Calculated properties

La4STe3 (space group No. 166) by r2SCAN+rVV10 => shear elastic modulus 29 GPa, Young's modulus E 76 GPa
Bi3O6Sm (space group No. 146) by DFT-r2SCAN => shear elastic modulus 17 GPa, Young's modulus E 47 GPa
LaLi3Pt2 (space group No. 12) by DFT-r2SCAN => shear elastic modulus 18 GPa, Young's modulus E 49 GPa
gamma-boron by DFT-r2SCAN => shear elastic modulus 247 GPa, Young's modulus E 544 GPa [experimental value: B (amorphous): Young's modulus 441 GPa; B (phase not stated): shear modulus 170 GPa (296 K, fiber)]
double perovskite Ca2FeO6Re by DFT-r2SCAN => shear elastic modulus 75 GPa, Young's modulus E 196 GPa
Cu4Li2S3 (space group No. 12) by DFT-r2SCAN => shear elastic modulus 26 GPa, Young's modulus E 67 GPa
As3In4P (space group No. 121) by r2SCAN+rVV10 => shear elastic modulus 30 GPa, Young's modulus E 77 GPa
BiO2Zr2 (space group No. 164) by r2SCAN+rVV10 => shear elastic modulus 63 GPa, Young's modulus E 164 GPa